## Hf2Ti3NbN6 in P-3m1
PET-MAD-S 1.6 (machine-learned potential) results
volume: 10.5 Å³/atom

## Rh<sub>2</sub>CuGe in Fm-3m
mBEEF results
volume: 12.8 Å³/atom

## kesterite Cu2GeS4Zn in No. 82, -3% biaxial strain parallel to (110)
MACE-MPA-0+D3(BJ) (machine-learned potential) results
volume: 17.8 Å³/atom

## ZrAlN<sub>2</sub> in I4<sub>1</sub>/amd
DFT-HSE06 results
volume: 10.4 Å³/atom

## Y3C in Immm
DFT-HSE06 results
volume: 25.8 Å³/atom

## Hf<sub>3</sub>TiO<sub>8</sub> in C2/m
PET-OMat-S (machine-learned potential) results
volume: 12.2 Å³/atom

## MgHfZrIn<sub>3</sub> in I4/mmm
DFT-PBEsol results
volume: 21.4 Å³/atom

## PtSSe in C2/m
r2SCAN+D3(BJ) results
volume: 21.2 Å³/atom

## Li<sub>2</sub>AlF<sub>5</sub> in P4/mmm
DFT-HSE06 results
volume: 12.4 Å³/atom

## Cs<sub>2</sub>RbSbF<sub>6</sub> in Fm-3m
PET-MAD-S 1.6 (machine-learned potential) results
volume: 22.6 Å³/atom

## Ba2TiNbO6 in Fm-3m, at 2 GPa
DFT-r2SCAN results
volume: 13.1 Å³/atom

## HgGaAlS<sub>3</sub>Se in P1
DFT (LDA) results
volume: 22.2 Å³/atom